Zr₂Ta₂Mn₃ (space group No. 191) | r2SCAN, by a search for non-collinear orders | total magnetization from a noncollinear calculation 2.39 μB per formula unit
YCo₄Si₂ (301) surface (space group No. 136) | DFT-r2SCAN | surface energy 1.9 J/m2
Sr2FeCo3Si4 (space group Cm) | DFT-r2SCAN | net spin moment 0.0 μB per atom
Y₂NbS₅ (space group No. 15) | r2SCAN+rVV10 | crystallographic density D_x 4.33 g/cc | E_compound − E_competing phases 93 meV per atom | cohesion energy 5.74 eV per atom
Ti₂Si (211) surface (space group No. 140) | DFT-r2SCAN | electron work function 4.2 eV
RhSbTeO6 (space group P21) | r2SCAN+rVV10 | cell volume per atom 12 Å^3/atom
Mn₄SiTe₂ (space group No. 139) | the RPA on the spins' coupling (on r2SCAN+U's orbitals) | RPA energy difference ΔE = E(AFM) − E(FM) -455 meV per magnetic atom
TaFe2AlC2 (space group P63/mmc) | DFT-r2SCAN | bulk modulus B 174 GPa
CaCdO₂ (space group No. 166) | r2SCAN+rVV10 | G 62 GPa | Young's modulus E 162 GPa
Be₁₃C₅N₂ (space group No. 160) | DFT-r2SCAN | net spin moment 0.0 μB per atom
VMoN₂ (space group No. 194), spin-paired calculation | DFT-r2SCAN | cell volume per atom 9 Å^3/atom
manganese disilicide (space group No. 139) | DFT-r2SCAN | crystallographic density D_x 5.29 g/cc | cohesion energy 4.39 eV per atom | electronic DOS g(E_F) 0.174 per eV per atom [experimental value: MnSi2 (phase not stated): density = 5.24 g/cm³ (286 K)]
Cu2ZnMnIn2O6 (space group Pc) | r2SCAN+U | cell volume per atom 13 Å^3/atom
CoTi2Te5 (space group P-31m) | r2SCAN+rVV10 (remark: the magnetic order is undecided) | maximum local magnetic moment 1.75 Bohr magnetons | saturation magnetisation μ_0M_s 0.02 T | magnitude of the spin polarisation of the Fermi-level density of states 18 % | energy of the lowest non-ferromagnetic order relative to the ferromagnetic state -23 meV per magnetic atom
Mn₅SiO₁₂ (100) surface (space group No. 65) | r2SCAN+U | IP 7.7 eV
W₆B (space group No. 63), compare: mixture | BEEF-vdW | BEEF-vdW formation energy -0.099 eV per atom | BEEF-vdW ensemble standard deviation of the formation energy 0.039 eV per atom | spread in the energy relative to the mixture of competing phases 4 meV per atom | proportion of ensemble members predicting it to be more stable than the competing-phase mixture 0.00 %